First-principles data

When orthorhombic potassium hydrogen sulfate (Pna2_1, no. 33) is calculated with G0W0 from r²SCAN, the minimum over k of Ec(k) − Ev(k) in r2SCAN-based G0W0 is 9.78 eV and the offset of the smallest direct gap above the band gap in G0W0 starting from r2SCAN is 0.04 eV. We ran G0W0 from r²SCAN on triclinic CsInSn2Se6 (P1, no. 1) (start: r²SCAN) and found that its minimum over k of Ec(k) − Ev(k) in r2SCAN-based G0W0 is 2.64 eV and its offset of the smallest direct gap above the band gap in G0W0 starting from r2SCAN is 0.00 eV. We ran G0W0 from r²SCAN on monoclinic lithium beryllium phosphate (Pc, no. 7) and found that its minimum over k of Ec(k) − Ev(k) in r2SCAN-based G0W0 is 10.42 eV and its offset of the smallest direct gap above the band gap in G0W0 starting from r2SCAN is 0.17 eV. We ran G0W0 from r²SCAN on orthorhombic KNaNbOF5 (Pna2_1, no. 33) and found that its minimum over k of Ec(k) − Ev(k) in r2SCAN-based G0W0 is 8.83 eV and its offset of the smallest direct gap above the band gap in G0W0 starting from r2SCAN is 0.00 eV. We ran G0W0 from r²SCAN on orthorhombic sodium cyanate (Pmn2_1, no. 31) (start: r²SCAN) and found that its minimum over k of Ec(k) − Ev(k) in r2SCAN-based G0W0 is 8.69 eV and its offset of the smallest direct gap above the band gap in G0W0 starting from r2SCAN is 0.15 eV. We ran G0W0 from r²SCAN on tetragonal beryllium sulphate (I-4, no. 82) (start: r²SCAN) and found that its minimum over k of Ec(k) − Ev(k) in r2SCAN-based G0W0 is 11.30 eV and its offset of the smallest direct gap above the band gap in G0W0 starting from r2SCAN is 0.22 eV. We ran G0W0 from r²SCAN on tetragonal Li2SiN2 (I-42d, no. 122) (start: r²SCAN) and found that its minimum over k of Ec(k) − Ev(k) in r2SCAN-based G0W0 is 6.89 eV and its offset of the smallest direct gap above the band gap in G0W0 starting from r2SCAN is 0.22 eV. When orthorhombic ZrTaN3 (Pnma, no. 62) (start: r²SCAN) is calculated with G0W0 from r²SCAN, the minimum over k of Ec(k) − Ev(k) in r2SCAN-based G0W0 is 1.93 eV and the offset of the smallest direct gap above the band gap in G0W0 starting from r2SCAN is 0.00 eV.